Calculated properties

crystal & system & theory & remark & oxygen-17 quadrupolar coupling C_Q [MHz] & quadrupolar asymmetry parameter η$_{Q}$ \\
\hline
amorphous multicomponent oxide with In, Ga and Zn cations in a mole ratio of 1:1:2 & O atom (bonded to 1 In and 3 Zn; 2.78 Å from the defect) at interstitial H (charge -1; as H on metal; nearest metals Zn at 1.7 Å, Zn at 1.7 Å, Zn at 2.7 Å, In at 2.9 Å and Zn at 3.0 Å) & r2SCAN & such values missed their lab check; a learned potential made the glass; usually not the lowest form at this charge & -2.91 & 0.69 \\